First-principles data

* orthorhombic InS₃Sb (Cmc2₁), (0 1 0) surface plane: the study of adsorption in HSE06 (starting from r2SCAN+rVV10's structures) HSE06 adsorption energy of H 1.05 eV
* CuBiSbAs (P4/mmm), (001) surface: the study of adsorption in HSE06 (starting from r2SCAN's structures) (remark: on one of two sides that nearly tie) HSE06 adsorption energy of H 0.77 eV
* cubic Ag₃F₁₂Zn₄ (Im3̄), (1 1 0) surface plane: the study of adsorption in HSE06 (starting from r2SCAN+rVV10's structures) HSE06 adsorption energy of H -1.85 eV
* orthorhombic Cu₃InLa₃ (Cmcm), (1 3 0) surface plane: the study of adsorption in HSE06 (starting from r2SCAN's structures) HSE06 adsorption energy of H -0.91 eV, adsorption energy E_ads of CH₃ calculated with the HSE06 hybrid functional 0.06 eV, ΔE_ads(H) − ΔE_ads(CH₃) (HSE06) -0.97 eV
* alpha-Fe2O3 (R-3c), (01-12) surface: the study of adsorption in HSE06 (starting from r2SCAN's structures) HSE06 adsorption energy of H -0.73 eV
* NiCdBi (F-43m), (110) surface: the study of adsorption in HSE06 (starting from r2SCAN's structures) HSE06 adsorption energy of H -0.228 eV
* Ba2Au17 (R-3m), (10-11) surface: the study of adsorption in HSE06 (starting from r2SCAN's structures) (remark: on one of two sides that nearly tie) HSE06 adsorption energy of H -0.005 eV, adsorption energy E_ads of CO calculated with the HSE06 hybrid functional -0.33 eV, ΔE_ads(H) − ΔE_ads(CO) (HSE06) 0.33 eV
* rock-salt BaO (Fm-3m), (100) surface: the study of adsorption in HSE06 (starting from r2SCAN's structures) HSE06 adsorption energy of H 0.34 eV
* rhombohedral O₁₂Sc₆Te (R3̄), (0001) surface plane: the study of adsorption in HSE06 (starting from r2SCAN's structures) HSE06 adsorption energy of H 0.33 eV
* mullite-type Bi₂Fe₄O₉, (1 0 0) surface plane: the study of adsorption in HSE06 (starting from r2SCAN's structures) HSE06 adsorption energy of H -0.83 eV
* defect chalcopyrite In₂Se₄Zn, (1 0 0) surface plane: the study of adsorption in HSE06 (starting from r2SCAN+rVV10's structures) HSE06 adsorption energy of H 0.34 eV
* tetragonal HgNa₂O₂ (I4/mmm), (1 1 0) surface plane: the study of adsorption in HSE06 (starting from r2SCAN's structures) HSE06 adsorption energy of H -0.02 eV